First-principles data

Compound; System; Method; Remark; log10(net TOF / s⁻¹) at 250 °C, without competing reactions; log10(net TOF / s⁻¹) at 400 °C, without competing reactions; log10(net TOF / s⁻¹) at 550 °C, without competing reactions
hydroxylated monoclinic HfO2(-111) slab with a terminal OH density of 2.3 nm⁻² and a bridging OH density of 2.3 nm⁻²; "reaction [C4H9S]* + MoO2Cl2 → Cl* + [C4H9S]MoO2Cl* at a full inhibitor layer of butanethiol (bound by BuSH + OH* → C4H9S* + H2O; 3.8 per nm²), less one molecule per cell,, 1.31 nm² cell, gas at 10 Pa"; transition-state theory on HSE06-D3(BJ)//r²SCAN+rVV10; "not checked against measurements; from a constrained structure, not a true saddle; in the adsorbed product the ligand only bridges to the surface; the product can fall back, so it assumes a further step that takes 1 s; the separated products may be too high; with estimated vibrations"; -2.2; -1.7; -2.0